| compound | symmetry | case | method | result |
|---|---|---|---|---|
| Hf2TiAl3(10-10) surface | P6_3/mmc, no. 194 | film 4.6 angstroms in thickness | HLE17 | work function φ 4.4 eV |
| Sr2SnO4 | Cmce, no. 64 | rhodium on the tin site, on 1 of 4 sublattice sites | r2SCAN+rVV10 | total spin magnetic moment of the cell 1 μB; maximum local spin moment 0.582 μB |
| Sc4ZnN3 | P6_3/mmc, no. 194 | carbon on the nitrogen site (site 2 of 2), doped with 16.7% carbon | HSE06 | N(E) within ~0.4 eV of EF 0.264 states/eV per atom |
| CsMg2Zn2As3 | Pmmm, no. 47 | neutral helium interstitial, 32-atom supercell, elemental reference states | r2SCAN+D3(BJ)-ATM | formation energy 0.6 eV |